Simulation summary

aluminum arsenate (space group C222_1) was studied in PBEsol (remark: without LO-TO splitting), where its highest optical phonon frequency at Γ equals 992 cm⁻¹.
Within TM, TiMn2Al (space group P4/mmm) (remark: doubtful: it includes the strain energy of another functional's geometry) is found to have a formation energy per atom of -0.3 eV atom⁻¹.